| compound | case | method | remark | reaction energy of the ligand's uptake [eV] |
|---|---|---|---|---|
| ScF3(100) at its sixfold site | reaction Sc* + F* + Sn(acac)2(g) → Sc(acac)* + SnF(acac)(g) at a top Sc atom (originally bonded to 6 F), 1.62 nm² cell | ωB97M-V//r2SCAN+rVV10 | not checked against measurements | -1.14 |
| α-AlF₃ (112̄0) surface | reaction Al* + F* + Hhfac(g) → Al(hfac)* + HF(g) at a top Al atom (originally bonded to 5 F), surface area of 1.39 nm² per cell | HSE06-D3(BJ)//r2SCAN+rVV10 | not checked against measurements | -1.12 |
| (001)-oriented CuCl₂ surface | reaction Cu(N2H4)* + N2H4(g) → Cu(N2H4)2* at a top Cu atom (originally bonded to 4 Cl), surface area of 1.67 nm² per cell | RPBE//r2SCAN+rVV10 | not checked against measurements; a lower magnetic state may exist; a state may be metastable; its electronic state is in doubt | -0.84 |
| bare (010) surface of β-Ga₂O₃ | reaction GaCl3(py)* + pyridine(g) → GaCl3(py)2* (py = pyridine) at a top Ga atom (originally bonded to 3 O), surface area of 1.37 nm² per cell | r2SCAN+rVV10 | not checked against measurements; a state may be metastable; crowded by its periodic images; the surface is metastable, as it has a lower form | -0.57 |
| fluorinated α-Al₂O₃(0001), θ(F) = 10.2 nm⁻² | reaction Al(CH3)2* + F* + Al(CH3)3(g) → Al(CH3)3* + AlF(CH3)2(g) at a top Al atom (originally bonded to 3 F and 3 O), rebuilt surface geometry, in-plane cell area 1.37 nm² | rev-vdW-DF2//r2SCAN+rVV10 | not checked against measurements; a state may be metastable; the starting site has a lower form; the surface has many rebuilt forms, and lower ones may exist | 0.01 |
| (011̄2)-oriented InF₃ surface | reaction In* + F* + Si(CH3)3(OCH3)(g) → In(OCH3)* + SiF(CH3)3(g) at a top In atom (originally bonded to 6 F), surface area of 1.17 nm² per cell | RPBE//r2SCAN+rVV10 | not checked against measurements | -0.28 |
| β-phase ZrF₄(100) | reaction Zr* + F* + Hdmae(g) → Zr(dmae)* + HF(g) (dmae = 2-dimethylaminoethoxide) at a top Zr atom (originally bonded to 6 F), surface area of 1.54 nm² per cell | ωB97M-V//r2SCAN+rVV10 | not checked against measurements | -1.16 |
| non-crystalline GaF₃ | reaction Ga(acac)2* + F* + Hacac(g) → Ga(acac)3* + HF(g) at a top Ga atom (originally bonded to 5 F), surface area of 1.39 nm² per cell | rev-vdW-DF2//r2SCAN+rVV10 | not checked against measurements; a state may be metastable; crowded by its periodic images; one site of one small amorphous model | 0.19 |
| α-cristobalite SiO2(101) with 4.9 F per nm² | reaction Si* + F* + Hdmae(g) → Si(dmae)* + HF(g) (dmae = 2-dimethylaminoethoxide) at a top Si atom (originally bonded to 3 O and 1 F), 1.63 nm² cell | RPBE//r2SCAN+rVV10 | not checked against measurements | 0.94 |
| (100)-oriented HfF₄ surface | reaction HfI2* + F* + SiI4(g) → HfI3* + SiFI3(g) at a top Hf atom (originally bonded to 6 F), surface area of 1.52 nm² per cell | RPBE//r2SCAN+rVV10 | not checked against measurements; a state may be metastable | 0.74 |
| CoCl2(10-14) | reaction CoBr* + Cl* + HBr(g) → CoBr2* + HCl(g) at a top Co atom (originally bonded to 5 Cl), 1.49 nm² cell | rev-vdW-DF2//r2SCAN+rVV10 | not checked against measurements | -0.15 |
| fluorinated monoclinic HfO₂(1̄11) surface at a F coverage of 18.3 nm⁻² | reaction Hf(CH3COO)* + F* + CH3COOH(g) → Hf(CH3COO)2* + HF(g) at a top Hf atom (originally bonded to already come out onto the surface, 6.3 Å from its site, and has 6 F), rebuilt surface geometry, in-plane cell area 1.31 nm² | rev-vdW-DF2//r2SCAN+rVV10 | not checked against measurements; a state may be metastable; crowded by its periodic images; the surface has many rebuilt forms, and lower ones may exist; the surface is metastable, as it has a lower form | -0.45 |